r²SCAN+U run on nickel arsenate (P-1, triclinic), at 600 K finished: intragranular κ_lat along the a axis (grain size 100 nm) = 2.5 W/(m K), intragrain lattice thermal conductivity along b for a grain size of 100 nm = 2.4 W/(m K), phonon thermal conductivity in the c direction inside one 100 nm grain = 2.2 W/(m K)
r²SCAN+U run on FeZr3F15 (R-3c, rhombohedral), at 600 K finished: intragranular κ_lat along the a axis (grain size 100 nm) = 1.8 W/(m K), intragrain lattice thermal conductivity along b for a grain size of 100 nm = 1.8 W/(m K), phonon thermal conductivity in the c direction inside one 100 nm grain = 2.5 W/(m K)
r2SCAN meta-GGA run on Ga7AlP8 (F-43m, cubic), at 600 K finished: lattice contribution to the thermal conductivity = 27 W/(m K), κ_L (isotopically pure) = 28 W/(m K), lattice thermal conductivity including grain-boundary scattering (100 nm grains) = 8.7 W/(m K), lattice contribution to the thermal diffusivity = 14 mm²/s, volumetric heat capacity at constant volume = 1.96 MJ/(m³ K), anharmonic phonon line width in % of frequency (heat-capacity-weighted average) = 1.4
r2SCAN meta-GGA run on Li14P2O3N6 (P-3, trigonal) finished: formation energy = -1.29 eV per atom
r2SCAN meta-GGA run on FeGe4P4 (P1, triclinic) (remark: signs depend on the cell's orientation) finished: r43 = 0.53 pm/V, r21 = 0.50 pm/V, r62 = 0.46 pm/V, r23 = 0.45 pm/V, r51 = 0.37 pm/V, r31 = 0.32 pm/V
r²SCAN with spin–orbit coupling run on Rb7Au5O2 (Immm, orthorhombic) (remark: The undoped crystal's own electrons and holes change the coefficient by 10 μV/K or more up to 10¹⁸ per cm³ at 600 K and up to 10²⁰ at 900 K, and the second set's often at heavier doping and lower temperature too. Those values, of which some even have their sign reversed, hang on the gap, and on giving electrons and holes the same relaxation time. r2SCAN usually makes a gap too narrow) finished: thermopower of the undoped material at 600 K assuming DOS-proportional scattering = -591 μV K⁻¹, thermopower of the undoped material at 900 K assuming DOS-proportional scattering = -396 μV K⁻¹
r2SCAN meta-GGA run on Heusler Ni2VAl finished: pressure coefficient dω/dp of the highest optical phonon = 2.9 cm-1/GPa, Grüneisen parameter γ_i of the highest-wavenumber mode = 1.69, minimum mode Grüneisen parameter for frequencies at or above 50 cm-1 = 1.69, volumetric elastic modulus = 200 GPa
HSE06 with spin–orbit coupling run on Ga2GeS (I-42d, tetragonal), positive charge carriers (holes) finished: highest power factor normalised by the relaxation time at room temperature = 29 ×10¹⁰ W/(m K² s), highest power factor normalised by the relaxation time at 600 K = 65 ×10¹⁰ W/(m K² s), highest power factor normalised by the relaxation time at 900 K = 93 ×10¹⁰ W/(m K² s)
r2SCAN meta-GGA run on tetragonal yttrium oxyfluoride (P4/nmm, tetragonal), O(1s) photoemission peak, reference: IrO2, in space group 136 finished: core-level binding energy referenced to the VBM = 527.55 eV, core-electron binding energy shift (ΔCEBE) = -2.45 eV, core-level shift in the initial-state approximation = -4.37 eV, final-state contribution to the core-level shift = 1.92 eV
r²SCAN with spin–orbit coupling run on Sn4Te3Se (Cmmm, orthorhombic), mobile electrons (remark: The undoped crystal's own electrons and holes change the coefficient by 10 μV/K or more up to 10¹⁹ per cm³ at 300 K, up to 10²⁰ at 600 K and up to 10²⁰ at 900 K, and the second set's often at heavier doping and lower temperature too. Those values, of which some even have their sign reversed, hang on the overlap, and on giving electrons and holes the same relaxation time. r2SCAN can close a real gap. HSE06 gives these bands no gap) finished: Seebeck coefficient at 900 K and a carrier concentration of 1e+18 cm⁻³ = 52 μV K⁻¹, Seebeck coefficient at 900 K and a carrier concentration of 1e+19 cm⁻³ = 27 μV K⁻¹, Seebeck coefficient at 900 K and a carrier concentration of 1e+20 cm⁻³ = -127 μV K⁻¹, Seebeck coefficient at 900 K and a carrier concentration of 1e+21 cm⁻³ = -132 μV K⁻¹
r2SCAN meta-GGA run on Na2MgGeO4 (Pc), at 300 K finished: third-order force as a percentage of the second-order force for classical thermal displacements = 17, four-phonon scattering as a percentage of all scattering of heat-carrying phonons = 8, percentage contribution of tunneling to thermal conductivity = 6
r²SCAN+rVV10 run on La3CuSnSe7 (P6_3, hexagonal) finished: average on-site force constant of La = 101 N/m, average on-site force constant of Cu = 85 N/m, average on-site force constant of Sn = 206 N/m, average on-site force constant of Se = 104 N/m
r²SCAN+rVV10 run on Ba2SrGa2As4 (C2/m, monoclinic), at 600 K finished: phonon frequency below which 50% of the heat is carried = 40 1/cm, phonon frequency below which 90% of the heat is carried = 95 1/cm
r²SCAN+rVV10 run on PdAuF6 (P-1) finished: average on-site force constant of Pd = 698 N/m, average on-site force constant of Au = 233 N/m, average on-site force constant of F = 135 N/m
PBEsol on HSE06 bands run on 3R-molybdenum diselenide, positive charge carriers (holes) (remark: The mobility isn't shown to be converged with the carriers' mesh of wavevectors) finished: conductivity effective mass m*_a (300 K) = 0.79 m_e, conductivity effective mass along the c axis at room temperature = 1.1 m_e
r2SCAN meta-GGA run on Ni3PdSi4 (P2_1/m, monoclinic) (remark: without LO-TO splitting) finished: highest Γ-point phonon frequency = 414 1/cm